Calculated properties

Hf3Sn3N8 (P-6), on the lattice of Ge3Sn3N8
functional: DFT (PBE)
remark: without LO-TO splitting
highest-frequency Γ mode without LO–TO splitting: 889 cm⁻¹

Al5InTe3Se3, sheet
functional: DFT (PBEsol)
remark: doubtful
valence band maximum below the vacuum level: 5.42 eV

TmSc (P-6m2)
functional: MACE-MPA-0 (machine-learned potential)
ΔHf: 0.03 eV atom⁻¹

4H-silicon carbide, +4.5% biaxial strain parallel to (0001), zero out-of-plane strain
functional: PET-OMat-S (machine-learned potential)
E_strain: 68.73 meV per atom
average in-plane normal stress (+ tensile, − compressive): 20.91 GPa